Computed values

amorphous 1:3:2 indium-gallium-zinc oxide, In atom (bonded to 5 O; 3.57 Å from the defect) at an O vacancy holding one H (charge -1; as H on metal; the missing O was bonded to 2 Ga and 1 Zn; nearest metals Zn at 1.9 Å, Ga at 2.0 Å, Ga at 2.7 Å, Ga at 3.2 Å and In at 3.4 Å) by DFT (r2SCAN) (remark: not checked against measurements; a learned potential made the glass; metals trap two of the electrons, and in HSE06 such forms are almost never as stable as charge +1; without the cell's charged background, about 0.2 eV higher per unit of positive charge; with the core hole its sign may differ) → initial-state chemical shift of the In 1s binding energy from its mean in the defect-free film -0.03 eV, In 1s binding energy shift in the initial-state approximation, relative to the same atom without the defect -0.13 eV